Computed values

DFT (PBEsol) predicts that the neutral aluminum vacancy (site 2 of 2) in ordered In$_{0.5}$Ga$_{0.5}$AlO$_{3}$ (No. 146) (40-atom cell) has a net spin magnetization integrated over the cell of 3 μ_B and a largest local magnetic moment (spin contribution) of 0.332 μ_B. DFT (PBEsol) predicts that the neutral nitrogen vacancy (next to 2 Al and 2 Ga) in Al$_{2}$Ga$_{3}$InN$_{6}$ (No. 8) (36-atom cell) (remark: doubtful) has a net spin magnetization integrated over the cell of 0.412 μ_B and a largest local magnetic moment (spin contribution) of 0.053 μ_B. r2SCAN+rVV10 predicts that germanium substituting for gallium (next to 1 In and 3 Se) in ordered In$_{0.5}$Ga$_{0.5}$S$_{0.25}$Se$_{0.75}$ (No. 156) (under +1% of biaxial strain in the (0001) plane (on the ordered crystal's own axes), 1 in 8) (remark: doubtful: the moment doesn't fit the electron count, so bands are partly filled on this k-mesh) has a net spin magnetization integrated over the cell of 0.700 μ_B and a largest local magnetic moment (spin contribution) of 0.109 μ_B. DFT (PBEsol) predicts that a neutral O vacancy (site 3 of 6) in K3TaNb2O9 (P4mm) (30-atom cell) (remark: doubtful: the moment doesn't fit the electron count, so bands are partly filled on this k-mesh) has a net spin magnetization integrated over the cell of 1.568 μ_B and a largest local magnetic moment (spin contribution) of 0.506 μ_B. DFT (LDA) gives Se substituting for As in K3As (P63/mmc) (1 in 6) (remark: doubtful) a net spin magnetization integrated over the cell of 0.000 μ_B and a largest local magnetic moment (spin contribution) of 0.000 μ_B. AM05 gives Se substituting for As in K2GeAs2 (Ibam) (12.5% Se) (remark: doubtful: the moment doesn't fit the electron count, so bands are partly filled on this k-mesh) a net spin magnetization integrated over the cell of 0.850 μ_B and a largest local magnetic moment (spin contribution) of 0.093 μ_B. PBEsol+D3(BJ) gives the neutral magnesium vacancy in Cd$_{2}$MgS$_{3}$ (No. 156) (24-atom cell) (remark: doubtful: the moment doesn't fit the electron count, so bands are partly filled on this k-mesh) a net spin magnetization integrated over the cell of 1.452 μ_B and a largest local magnetic moment (spin contribution) of 0.237 μ_B. DFT (PBEsol) gives iodine substituting for tellurium (site 2 of 4) in a sheet of BiSbSeTe$_{2}$ (1 in 8) (remark: doubtful) a net spin magnetization integrated over the cell of 0.243 μ_B and a largest local magnetic moment (spin contribution) of 0.018 μ_B. DFT (PBEsol) gives aluminum substituting for germanium (site 1 of 2) in GeN$_{4}$Si$_{2}$ (No. 6) (1 in 4) (remark: doubtful) a net spin magnetization integrated over the cell of 0.149 μ_B and a largest local magnetic moment (spin contribution) of 0.070 μ_B. PBE+D3(BJ) gives chlorine substituting for tellurium in ordered GaTe$_{0.25}$Se$_{0.5}$S$_{0.25}$ (No. 10) (25% Cl) (remark: doubtful) a net spin magnetization integrated over the cell of 0.333 μ_B and a largest local magnetic moment (spin contribution) of 0.022 μ_B. DFT (PBE) gives the neutral boron vacancy in BC$_{7}$Cs (No. 38) (36-atom cell) a net spin magnetization integrated over the cell of 1 μ_B and a largest local magnetic moment (spin contribution) of 0.319 μ_B. PW91 predicts that aluminum substituting for silicon (site 1 of 2) in ordered SnGe$_{0.5}$Si$_{1.5}$N$_{4}$ (No. 5) (1 in 6) has a net spin magnetization integrated over the cell of 1 μ_B and a largest local magnetic moment (spin contribution) of 0.216 μ_B.